Simulation summary

compound  space group  system  method  computed smallest direct gap [eV]  experiment
tetragonal K2SnCl6  P4/mnc  +1.5% uniaxial strain along [001]  PBE0@PBE  4.886  -
PbSrHfSnO₆  No. 47  P = 12 GPa  HSE06@PBE  4.839  -
zinc-blende cadmium selenide  -  under uniaxial strain of -3% in the [001] direction  B3LYP  1.483  unstrained CdSe (zincblende, F-43m): band gap = 1.7 eV (300 K)
2H-tungsten ditelluride  No. 194  -  HSEsol  1.364  -
Zn₂SSe  No. 156  under biaxial strain of -0.8% in the (0001) plane  HSE06  2.641  -
copper zinc silicon sulfide  No. 31  under biaxial strain of -3.6% in the (001) plane  PBE  1.913  unstrained Cu2ZnSiS4 (wurtz-stannite, Pmn21): smallest direct gap = 3.48 eV (single crystal, E parallel to c, extrapolated to 0 K, piezoreflectance)
hexagonal delafossite YCuO₂  -  -  LDA  2.771  -
Na₄H₃F  No. 123  +1.5% [110]/[001] shear strain  BLYP+D3(BJ)  5.276  -